First-principles data

Crystal & Symmetry & Functional & Remark & net spin moment [μB per atom] \\
\hline
CsLiMnAs$_2$ & I$\bar{4}$m2, tetragonal & r2SCAN & - & 0.60 \\
vanadium monoxide & Pmmn, orthorhombic & r2SCAN & - & 0.00 \\
Pt$_{35}$SnS$_{36}$ & Pmm2, orthorhombic & HSEsol & - & 0.00 \\
Sr$_3$Ce$_2$O$_6$ & C2/m, monoclinic & r2SCAN & the magnetic order is undecided & 0.18 \\
barium cyanamide & R3c, rhombohedral & r2SCAN & - & 0.00 \\
TiRu$_8$Si$_7$ & Pm$\bar{3}$m, cubic & revTPSS & - & 0.00 \\
lead(IV) sulfide & I4/mcm, tetragonal & r2SCAN & - & 0.00 \\
V$_{15}$RhB$_{16}$ & Pmm2, orthorhombic & r2SCAN & - & 0.00 \\
Rb$_2$MgI$_2$Cl$_2$ & I4/mmm, tetragonal & r²SCAN+rVV10 & - & 0.00 \\
LiCr$_4$N$_5$ & P$\bar{1}$, triclinic & r2SCAN & - & 0.15 \\
Cu$_3$Be$_8$Si & P3m1, trigonal & r2SCAN & - & 0.00 \\
W5TcAs12 & P1 & r2SCAN & - & 0.00 \\
pyrochlore Y2Ge2O7 & Fd-3m & HSE06 & - & 0.00 \\
Rb$_2$MgSnS$_4$ & I$\bar{4}$2m, tetragonal & r²SCAN+rVV10 & - & 0.00 \\
K$_8$HfMo$_6$O$_{24}$ & P2$_1$/c, monoclinic & r2SCAN & - & 0.00 \\
BaCu$_6$Al$_5$ & I$\bar{4}$2d, tetragonal & r2SCAN & - & 0.00 \\